amorphous mixed oxide of indium, gallium and zinc in the atomic proportions 4:2:3, O atom (bonded to 2 In and 1 Ga; 2.92 Å from the defect) at interstitial H (charge +1; as a hydroxyl; nearest metals Zn at 2.3 Å, Zn at 2.4 Å, Zn at 2.4 Å, In at 2.5 Å and Ga at 3.0 Å)
functional: DFT-r2SCAN
remark: such values missed their lab check; a learned potential made the glass
oxygen-17 quadrupolar coupling C_Q: 5.05 MHz
EFG asymmetry parameter η: 0.03

Ge dangling bond (backed by three Ge) with added OH near the interface of Al2O3 on Ge(001), 0.5 Å into the germanium from its lower (001) interface with Al2O3 (interface 2)
functional: DFT-HSE06
remark: one site in one model
net spin magnetic moment in charge state 0: 0.00 Bohr magnetons

an extra C atom in amorphous WSi2, in one cell, at the highest saddle of the easiest endless path, with nearby atoms W 1.95, W 1.97, W 2.24, W 2.38 Å away
functional: DFT-r2SCAN
remark: a learned potential made the glass
Bader charge Q_B of carbon: -1.35 e
rough estimate of the partial volume of carbon: 7.7 Å^3
largest shift in a host atom's position (one silicon atom): 0.79 angstrom

a (100) superlattice of rutile TiO2 and ZrO2, 1 and 1 cation planes in turn, stress-free, space group Cmc21, the ideal rutile cell's axes
functional: DFT (LDA)
remark: the same calculation in PBEsol on the r2SCAN+rVV10 structure missed its lab check
optical relative permittivity parallel to a: 5.82
b-axis optical permittivity: 5.82
electronic (ion-clamped) permittivity along c: 6.21

dissociative electron attachment to gas-phase Ru(CO)2(NH3) producing Ru(CO)(NH3)⁻ and CO
functional: PBE0-D3(BJ)//ωB97X-D3(BJ)
remark: not checked against measurements
thermodynamic threshold energy at 0 K: 1.32 eV

clean Ru(0001) surface, tricarbonyl(1,3-cyclohexadiene)ruthenium adsorbed on a full inhibitor layer of (dimethylamino)trimethylsilane (bound by SiMe3(NMe2) → SiC5H14N* + ½ H2; 1.9 per nm²), 1.57 nm² supercell
functional: optB88-vdW//r2SCAN+rVV10
remark: not checked against measurements; it binds more strongly between the inhibitors
E_ads of the molecule (negative = bound): -0.61 eV

isolated neutral Sc–Fe diatomic system, lowest-energy electronic solution found
functional: scalar-relativistic r2SCAN
energy of the HOMO with the atoms 1.8 Å apart: -3.62 eV

NiAl(110) slab with one Cu atom substituted at the Ni site 4.2 Å below its Al/Ni-terminated surface
functional: BEEF-vdW on rescaled rev-vdW-DF2 geometries
remark: the same calculation in rev-vdW-DF2 missed its lab check on pure metals
formation energy of substitutional Cu on the Ni site, referenced to solid Cu and ferromagnetic solid Ni: 0.87 eV